Computed values

* GdSiO (C2/m): DFT (r2SCAN) bulk modulus 109 GPa